formula, case, method, largest Cl-Ta-O angle [degrees], O-Ta-O angle [degrees]
gaseous TaCl4(acac), name: (acetylacetonato)tetrachlorotantalum, ωB97X-D3(BJ), 170, 80